DFT results

Calculations on substitutional Ni (NiSi) in diamond cubic silicon (charge -2, spin 1, about C3v symmetry, nucleus: Si with 4 Si at 2.33 to 2.36 Å, 3.75 Å from the atom with the most spin, mean of 3 alike) with r2SCAN on HSE06 geometries yield an integrated spin magnetization in the atom's Voronoi volume of 0.023 electrons.